{"formula": "double perovskite Ba2DyNbO6", "case": "(111) face, top layer a half layer of Dy, then BaO3", "xc": "r2SCAN", "surface energy [J/m²]": 1.6}
{"formula": "CsCl-type YbRh", "case": "(110) face, top layer YbRh, then YbRh", "xc": "r2SCAN", "surface energy [J/m²]": 1.4}